Calculated properties

Q: What does DFT (PBEsol) give for AlFeCu2O4 (10-10) (P-3m1) (4.9 Å film) (remark: doubtful: the run may have ended in a false, metastable or unconverged electronic or spin state)?
A: The work function is 4.66 eV.

Task: estimate the r2SCAN meta-GGA result for Ni3Co2 (110) (I4/mmm) (6.9 Å film).
Answer: work function 4.70 eV

Task: estimate the optB86b-vdW result for Ru5Nb (100) (Cmmm) (7.6 Å film).
Answer: work function 4.79 eV

Q: What does DFT (PBEsol) give for Mo3W4Ta4 (110) (C2/m) (8.9 Å film)?
A: The work function is 4.64 eV.

Q: What does PBEsol+SOC give for MnScGe (001) (P4/nmm) (6.7 Å film)?
A: The work function is 3.16 eV.

Q: What does r2SCAN meta-GGA give for the (001) surface of Pt2Ag (P21/m) (8.3 Å film)?
A: The work function is 4.60 eV.

Q: What does vdW-DF-C09 give for CoHfSi (010) (Pnma) (9.5 Å film)?
A: The work function is 4.25 eV.

Task: estimate the r2SCAN meta-GGA result for MoTa2Ge2Si4 (001) (C2) (13.2 Å film).
Answer: work function 4.15 eV

Q: What does AM05 give for a (101)-oriented surface of manganese aluminum (MnAl) (I4_1/amd) (6.6 Å film)?
A: The work function is 3.55 eV.

Task: estimate the DFT-LDA result for the (010) surface of SrAgCrTe3 (P21/m) (4.2 Å film).
Answer: work function 4.75 eV

Q: What does r2SCAN meta-GGA give for AlAu5Pd6 (001) (Immm) (6.2 Å film)?
A: The work function is 5.13 eV.

Q: What does r2SCAN+SOC give for Al4GaY5 (110) (P4/mmm) (10.1 Å film)?
A: The work function is 3.30 eV.

Task: estimate the DFT (PBEsol) result for Cu7Ag2 (110) (I4/mmm) (3.9 Å film).
Answer: work function 4.78 eV

Q: What does DFT (PBEsol) give for Cr3Ca2O8 (110) (C2/m) (15.3 Å film)?
A: The work function is 4.11 eV.

Q: What does r2SCAN meta-GGA give for SnAuNiSb (11-20) (P3m1) (8.2 Å film)?
A: The work function is 4.70 eV.

Q: What does HSE06 hybrid DFT give for RuWGe2 (110) (Fm-3m) (4.3 Å film)?
A: The work function is 4.75 eV.

Q: What does r2SCAN+SOC give for the (10-10) surface of ThPtIn (P-62m) (19.5 Å film)?
A: The work function is 3.21 eV.

Task: estimate the HLE17 result for the (110) surface of HfZrRuRh (F-43m) (9.1 Å film).
Answer: work function 4.42 eV

Q: What does HSE06 hybrid DFT give for Pt10GeSi4 (110) (C2/m) (10.7 Å film)?
A: The work function is 4.98 eV.

Q: What does rev-vdW-DF2 give for GaZnBa (11-20) (P6_3/mmc) (6.5 Å film)?
A: The work function is 3.12 eV.

Q: What does SOGGA give for Pd2Mo (001) (Cmcm) (11.1 Å film)?
A: The work function is 5.01 eV.

Task: estimate the DFT-LDA result for the (0001) surface of D019 Co3Pt (P63/mmc) (8.2 Å film).
Answer: work function 5.50 eV

Task: estimate the DFT (PBEsol) result for FeLaSi2 (100) (Cmcm) (8.2 Å film).
Answer: work function 3.61 eV

Q: What does r2SCAN+SOC give for PtCuSrGe2 (100) (I-4m2) (10.7 Å film)?
A: The work function is 3.80 eV.